DFT-PBEsol gives AlCo (Pm-3m) (on the lattice of SiCo) a bulk modulus of 265 GPa. As measured, unstrained AlCo (CsCl type, Pm-3m) has a bulk modulus of 162 GPa.